First-principles data

SevenNet-0 (machine-learned potential) predicts that orthorhombic SnPd5 (Cmmm, no. 65) (remark: without LO-TO splitting) has a top zone-centre optical mode of 164 cm⁻¹.